Calculated properties

* InGa₂N₃ [P3m1], (0001) in-plane biaxial strain of +1.2%: r²SCAN strain energy per atom 4.017 meV atom⁻¹, average in-plane stress (tensile positive) 4.136 GPa
* BaSrZnAl [R3m]: PET-OMat-S (machine-learned potential) ΔH_f -0.17 eV atom⁻¹